Computed values

compound, functional, remark, Q along [1-210] (formation + migration) [eV], Q along [30-3-2] (formation + migration) [eV], change in diffusion activation energy from bulk to boundary (direction of lowest activation energy) [eV], "activation energy in the easiest direction minus the bulk value, plus the segregation energy [eV]"
Si diffusion along the (10-13)[1-210] symmetric tilt grain boundary in hcp Ru, DFT-r2SCAN, this method missed its lab check, 3.06, 4.47, -1.26, -1.96